Computed values

crystal & symmetry & functional & result \\
\hline
La3Mg3AuTl2 & P-62m & r²SCAN & 5d orbital population per La atom (occupied states) 2.3; occupied La 5d band centre relative to EF -1.44 eV; 4f orbital population per La atom (occupied states) 0.1; occupied La 4f band centre relative to EF -1.08 eV; 5d orbital population per Au atom (occupied states) 9.6; occupied Au 5d band centre relative to EF -4.70 eV \\
orthorhombic Lu₃B₅O₁₂ & #53 & r²SCAN & effective electron mass in the a direction 0.99 m_0; electron effective mass along the b axis 1.2 m_0; electron mass parallel to the c-axis 1.2 m_0 \\